Computed values

* La10Tl3I4 in P31m: r2SCAN mean atomic volume 33.0 Å³/atom